Simulation summary

crystal & symmetry & system & functional & remark & surface energy γ [J/m^2] \\
\hline
V2Co2Zn & P4/mbm & (101) surface, 9.9 Å film & BEEF-vdW & doubtful: it includes the strain energy of another functional's geometry & 2.45 \\
Sc2Mn3Ge & P6_3/mmc, #194 & (10-10)-oriented surface, film thickness 4.2 Å & MACE-MPA-0 (machine-learned potential) & - & 1.61 \\
B2PSb & R3m, #160 & (11-20)-oriented surface, film thickness 5.2 Å & LAK & doubtful: it includes the strain energy of another functional's geometry & 1.17 \\
CsBeF3 & P2_12_12_1, #19 & (100)-oriented surface, film thickness 7.2 Å & PBEsol & - & 0.24 \\
YWO4 & Cmmm, #65 & (010)-oriented surface, film thickness 6.9 Å & r2SCAN & - & 0.71 \\
MgLaPdSi2 & I-4m2, #119 & (100)-oriented surface, film thickness 8.3 Å & PET-MAD-S 1.6 (machine-learned potential) & - & 1.36 \\
Bi2Se2Te & Immm, #71 & (100)-oriented surface, film thickness 6.4 Å & CHGNet 0.3.0 (machine-learned potential) & - & 0.22 \\
In5P2Sb3 & Immm & (010) surface, 8.7 Å film & SevenNet-l3i5 (machine-learned potential) & - & 0.31 \\
CaMnOS & Cmc2_1, #36 & (100)-oriented surface, film thickness 9.4 Å & r2SCAN+rVV10 & not the ground state; doubtful: it includes the strain energy of another functional's geometry & 1.03 \\
Au2SnBi2 & P2_1/m, #11 & (010)-oriented surface, film thickness 4.3 Å & SevenNet-l3i5 (machine-learned potential) & - & 0.18 \\
AgCu & R-3m, #166 & (11-20)-oriented surface, film thickness 8.3 Å & PBEsol & - & 1.32 \\
Sc2Sb & P4/nmm & (101) surface, 14.7 Å film & HSE06 & doubtful: it includes the strain energy of another functional's geometry & 1.53 \\
Al2SiS & I-42d, #122 & (110)-oriented surface, film thickness 3.9 Å & HSE06 & - & 0.60 \\
VMo2 & C2/m, #12 & (001)-oriented surface, film thickness 13.1 Å & r2SCAN & - & 2.99 \\
Mg4Sc3Ag & P4/mmm, #123 & (110)-oriented surface, film thickness 9.8 Å & r2SCAN+SOC & doubtful: it includes the strain energy of another functional's geometry & 1.08 \\
MgSnPAs & Cc, #9 & (010)-oriented surface, film thickness 4.2 Å & r2SCAN & - & 0.62 \\